Computed values

[DFT (r2SCAN)] AgAuSn2 [R3m]: electric field gradient Vzz at Ag = -2.22 ×10²¹ V/m², electric field gradient asymmetry η at the silver nucleus = 0.00
[r2SCAN+rVV10 shifted to the HSE06 gap] Rb2LiPa2Se6 [C2/m]: n(0) = 2.48, high-frequency relative permittivity = 6.16, refractive index at 589 nm = 2.36, long-wavelength refractive-index anisotropy = 0.669, 589 nm birefringence = 0.458, direct absorption edge (α = 1 μm⁻¹) = 1.07 eV
[DFT (r2SCAN)] Ba2Au3Sn4Sb [P-4m2]: PDOS(EF) of barium 5d orbitals per eV per atom of Ba = 0.28, PDOS(EF) of gold 5d orbitals per eV per atom of Au = 0.082, PDOS(EF) of tin 5s orbitals per eV per atom of Sn = 0.052, PDOS(EF) of tin 5p orbitals per eV per atom of Sn = 0.40, PDOS(EF) of antimony 5s orbitals per eV per atom of Sb = 0.060, PDOS(EF) of antimony 5p orbitals per eV per atom of Sb = 0.28
[DFT (r2SCAN)] YNbSn [P4/nmm]: volume-normalised absorption cross-section of a small spherical particle in water over 400–700 nm = 14 μm²/μm³, volume-normalised absorption cross-section of a small spherical particle in water over 700–1350 nm = 4.6 μm²/μm³
[DFT (r2SCAN)] Hg2VO3(AsO4) [Cm]: me* (DOS) = 0.99 m_0, effective density of states in the conduction band at 300 K = 2.5e+19 cm^-3, energy offset of the second conduction band from the first = 0.63 eV, effective mass of a hole (m*h) = 1.4 m_0, density of states effective mass of holes = 2.5 m_0, NV (300 K) = 9.9e+19 cm^-3
[DFT (r2SCAN)] ordered Mg0.5Zn0.5In7 [P4/mmm]: intensity reflection coefficient at 450 nm = 91 %, intensity reflection coefficient at 550 nm = 91 %, intensity reflection coefficient at 633 nm = 91 %, intensity reflection coefficient at 650 nm = 91 %
[DFT (r2SCAN)] SrGa3 [P63/mmc]: number of electrons in occupied 4s states per Ga atom = 1.3, gallium 4s band centre (filled states only, Fermi level at zero) = -5.45 eV, number of electrons in occupied 4p states per Ga atom = 2.2, gallium 4p band centre (filled states only, Fermi level at zero) = -2.89 eV
[DFT (r2SCAN)] ordered W0.25Mo0.75 [Immm]: second-order elastic constant C44 = 170 GPa, second-order elastic constant C55 = 117 GPa, second-order elastic constant C66 = 117 GPa
[DFT (r2SCAN)] gadolinium iodate [P2_1/c]: CBM effective mass = 2.70 m_0
[DFT (r2SCAN)] Ta2FeB2 [Cmmm]: DOS at EF = 0.20 per eV per atom
[r2SCAN+U+rVV10] Ca2MnBr6 [P-31m]: Mn–Br nearest-neighbor distance = 2.72 angstrom, Ca–Br nearest-neighbor distance = 2.88 angstrom
[r2SCAN+U shifted to the HSE06 gap] Cs2PbMnF6 [Fm-3m]: direct absorption edge (α = 10 μm⁻¹) = 5.30 eV, direct contribution to the absorption coefficient at 589 nm = 0.00 per μm, theoretical maximum power conversion efficiency of a 0.5 μm thick solar cell from direct absorption = 0.0 %